DFT results

PET-OMat-S (machine-learned potential) gives Ir_Sn in Sr2SnO4 (Cmce) (1 out of 4) an energy of substitution of 3.3 eV.
SCAN+rVV10 gives Co substituting for Ru (14-fold site) in Ru3AuAl4 (Pmmm) (1 in 12) an energy of substitution of 0.8 eV.
rVV10 gives Pt_In (site 2 of 2) in γ-InSe (R3m) (1 out of 14) an energy of substitution of 2.0 eV.
r2SCAN+SOC predicts that Al_Si in LaRh6Si3Sb (P-6m2) (1 out of 9) (remark: doubtful: it includes the strain energy of another functional's geometry) has an energy of substitution of 0.2 eV.
hybrid DFT (HSE06) gives Se_B in hexagonal TiB2 (1 out of 16) (remark: doubtful: it includes the strain energy of another functional's geometry) an energy of substitution of 7.2 eV.
DFT (r2SCAN) gives Ti_Mn in TaMn4Rh (F-43m) (1 out of 16) an energy of substitution of -0.3 eV.
r2SCAN+D3(BJ) gives Zr_Bi (3-fold site) in Bi2TeO5 (Aem2) (1 out of 8) an energy of substitution of -4.9 eV.
DFT (r2SCAN) predicts that Ni_Rh in RhSi2 (C2/m) (1 out of 12) has an energy of substitution of 0.5 eV.